Calculations on orthorhombic CsFe4Te4 in Cmmm with r2SCAN yield a largest atom-resolved magnetic moment of 3.16 Bohr magnetons, a magnetic polarization J of 0.00 T, an abs(P(EF)) of 0.00 % and a magnetic energy difference ΔE = E_other − EFM (lowest-energy other order) of -137 meV per magnetic atom.
Calculations on the (0001) surface of RuOs3 in P63/mmc with r2SCAN yield a work function φ of 5.30 eV.
With r2SCAN, we obtain for monoclinic Hf6CN5 in C2/m an atomic volume of 11.8 Å3/atom.
Calculations on rhombohedral LiPt4Te4 in R-3m with r2SCAN+D4 yield a magnetic moment per atom of 0.00 μB per atom.